{"formula": "amorphous In-Ga-Zn oxide (In:Ga:Zn = 1:1:2)", "case": "O atom (neighbours Zn at 1.88 Å (which has 3 O), In at 2.12 Å (5 O), In at 2.19 Å (5 O); 2.44 Å from the defect) at an O vacancy (charge +2; the missing O was bonded to 1 In and 3 Zn; nearest metals In at 2.1 Å, Zn at 2.3 Å, Zn at 2.5 Å, Zn at 2.8 Å and Ga at 3.4 Å)", "xc": "HSE06 on r2SCAN geometries", "remark": "such values missed their lab check; a learned potential made the glass", "oxygen-17 quadrupolar coupling C_Q [MHz]": 6.71, "η (EFG)": 0.39}
{"formula": "amorphous Ga-Zn-O with Ga:Zn = 1:2", "case": "O atom (bonded to 1 Ga and 3 Zn; 3.18 Å from the defect) at an O vacancy holding one H (charge -1; as H on metal; the missing O was bonded to 2 Ga and 2 Zn; nearest metals Ga at 1.8 Å, Zn at 2.6 Å, Zn at 2.8 Å, Zn at 3.3 Å and Zn at 3.4 Å)", "xc": "HSE06 on r2SCAN geometries", "remark": "such values missed their lab check; a learned potential made the glass; metals trap two of the electrons, and in HSE06 such forms are almost never as stable as charge +1; includes a lasting rearrangement of the glass", "oxygen-17 quadrupolar coupling C_Q [MHz]": 2.68}